Computed values

Ag₂SnTe₃ (Imm2, orthorhombic) / hybrid DFT (HSE06) / theoretical band gap: 0.00 eV; vs observed: Ag2SnTe3 (phase not stated): band gap 0.08 eV (electrical)
SmYS₂Br₂ (Pmm2, orthorhombic) / r²SCAN+rVV10 (remark: 4f levels left out) / theoretical band gap: 3.13 eV
Li₃YBr₄Cl₂ (C2, monoclinic) / hybrid DFT (HSE06) / theoretical band gap: 5.31 eV
C10H17ON (P1) / hybrid DFT (HSE06) / theoretical band gap: 6.95 eV
CsAlCr₂O₈ (C2/m, monoclinic) / hybrid DFT (HSE06) / theoretical band gap: 3.72 eV
WO₂F₂ (Cc, monoclinic) / hybrid DFT (HSE06) / theoretical band gap: 3.86 eV
Bi₄Ru₂O₁₁ (P1̄, triclinic) / hybrid DFT (HSE06) / theoretical band gap: 1.35 eV
Ba₂SrWO₆ (Pn3̄, cubic) / DFT (r2SCAN) / theoretical band gap: 3.31 eV
Ba₂Cu₂Al₃ (C2/m, monoclinic) / DFT (r2SCAN) / theoretical band gap: 0.00 eV
FrPaF₆ (R3̄, rhombohedral) / hybrid DFT (HSE06) / theoretical band gap: 6.63 eV
K₃H₅P₄O₁₄ (C2/c, monoclinic) / hybrid DFT (HSE06) / theoretical band gap: 7.35 eV
V4C2PS (P-6m2) / DFT (r2SCAN) / theoretical band gap: 0.00 eV
TlYSi₂O₆ (C2/c, monoclinic) / hybrid DFT (HSE06) / theoretical band gap: 5.41 eV
LaCm₃O₄Cl₄ (Amm2, orthorhombic) / hybrid DFT (HSE06) / theoretical band gap: 5.51 eV
Rb2YP2S7 (C2) / hybrid DFT (HSE06) / theoretical band gap: 3.25 eV
Ca3Si3O8(OH)2 (P-1) / hybrid DFT (HSE06) / theoretical band gap: 6.63 eV
Cr₂Fe₃Ge₂ (R3m, rhombohedral) / DFT (r2SCAN) / theoretical band gap: 0.00 eV
C₁₁H₁₃NO₃ (P1̄, triclinic) / hybrid DFT (HSE06) / theoretical band gap: 3.97 eV
ordered Rb₀.₅K₁.₅Te (P4̄m2, tetragonal) / hybrid DFT (HSE06) / theoretical band gap: 2.86 eV
LiEuTiO4 (Pbcm) / hybrid DFT (HSE06) / theoretical band gap: 3.07 eV
Mg₁₄NiCoO₁₆ (P4/mmm, tetragonal) / hybrid DFT (HSE06) / theoretical band gap: 4.67 eV
Hf₂ON₂ (P1, triclinic) / hybrid DFT (HSE06) / theoretical band gap: 3.21 eV
CrNi₃Sb₄ (P3̄m1, trigonal) / hybrid DFT (HSE06) / theoretical band gap: 0.00 eV
Ag₆MnSe₄ (I4̄2m, tetragonal) / hybrid DFT (HSE06) / theoretical band gap: 0.14 eV
Zr₂ZnGa₃ (Fmmm, orthorhombic) / DFT (r2SCAN) / theoretical band gap: 0.00 eV
Li3Pa3Se8 (R-3m) / hybrid DFT (HSE06) / theoretical band gap: 0.24 eV
Mn₅O₈ (C2/m, monoclinic) / hybrid DFT (HSE06) / theoretical band gap: 2.45 eV
Y₂NiPdO₆ (P2₁/c, monoclinic) / hybrid DFT (HSE06) / theoretical band gap: 2.91 eV
CaTaWO₆ (P4₂nm, tetragonal) / hybrid DFT (HSE06) / theoretical band gap: 1.45 eV
SiC₂N₆H₁₂F₆ (C2/m, monoclinic) / hybrid DFT (HSE06) / theoretical band gap: 6.73 eV
K₃Na₃PuI₈ (R3̄m, rhombohedral) / r²SCAN+U / theoretical band gap: 0.98 eV
La₂FeAuC (P4/mmm, tetragonal) / DFT (r2SCAN) / theoretical band gap: 0.00 eV